DFT results

Ag3BiSe4 in C2/m, (201) surface; r²SCAN+rVV10; surface energy γ 0.58 J m⁻²
Lu2IrIn in Fm-3m, (210) surface; DFT (r2SCAN); surface energy γ 1.11 J m⁻²